First-principles data

Formula & Space group & System & Theory & Result \\
\hline
Co2 Pd1 Ru1 Si8 & P2/m & - & MACE-MPA-0 (machine-learned potential) & arithmetic mean of the Voigt and Reuss shear moduli 35.57 GPa; Young's modulus (Voigt–Reuss–Hill average) 99.62 GPa; isotropic Poisson ratio (VRH) 0.400; longitudinal wave velocity of the polycrystalline aggregate 6.333 km s⁻¹; transverse elastic wave velocity in the polycrystal 2.582 km s⁻¹; θD from elastic constants 358.8 K \\
Hf2MoCN2 & P3m1 & -0.5% biaxial strain in the (0001) plane & DFT-PBEsol & perpendicular strain ε⊥ along the (0001) normal 0.445 % \\